{"formula": "PtGeS", "sg": "Pca21", "xc": "r2SCAN meta-GGA", "directionally averaged hole effective mass (harmonic mean) [m₀]": 0.385, "G_H [GPa]": 86.47, "E_VRH [GPa]": 217.1, "Hill-averaged Poisson ratio": 0.256, "speed of sound (longitudinal, polycrystalline) [km/s]": 5.211}
{"formula": "WOBr4", "sg": "I4", "case": "-0.75% isotropic strain within the (001) plane", "xc": "r2SCAN+rVV10", "remark": "doubtful", "directionally averaged hole effective mass (harmonic mean) [m₀]": 0.794}
{"formula": "Na3InCl6", "sg": "R3", "xc": "r2SCAN meta-GGA", "remark": "doubtful", "directionally averaged hole effective mass (harmonic mean) [m₀]": 3.987}
{"formula": "HfZr2S3Se3", "sg": "Cm", "case": "(001)-plane biaxial strain: +1.6%, cell clamped out of plane", "xc": "r2SCAN+rVV10", "directionally averaged hole effective mass (harmonic mean) [m₀]": 0.755}